DFT results

| compound | symmetry | case | theory | mean atomic volume [Å3/atom] |
|---|---|---|---|---|
| Zr2PbBaO6 | No. 38 | at 9 GPa | DFT-r2SCAN | 14 |